Simulation summary

PET-OMat-S (machine-learned potential) predicts that HfZrMo4N6 (C2/m, No. 12) has a volume of 10.9 Å³/atom.